According to DFT (r2SCAN), Y2CoRu3 (R-3m) has a density of 8.71 g/cm³, an energy above competing phases of 12 meV/atom, a cohesive energy of 5.57 eV/atom and a states at Fermi level of 0.67 per eV per atom.